DFT results

Task: estimate the hybrid DFT (HSE06) result for orthorhombic Hf₄N (#65).
Answer: D(E) averaged from about 0.2 eV below to about 0.2 eV above EF 0.266 states/eV per atom

Task: estimate the PET-OMAD-S (machine-learned potential) result for rhombohedral ordered In₀.₇₅Ga₀.₁₂₅Al₀.₁₂₅P (#160).
Answer: lowest zone-centre optic mode frequency (negative when imaginary) 28.42 cm-1, lattice thermal conductivity at 300 K, averaged over x, y and z 25.74 W/(m K), κL perpendicular to c at 300 K 29.32 W/(m K), lattice thermal conductivity parallel to c (300 K) 18.58 W/(m K) and isotopically pure lattice thermal conductivity κ_pure at 300 K, averaged over x, y and z 25.92 W/(m K)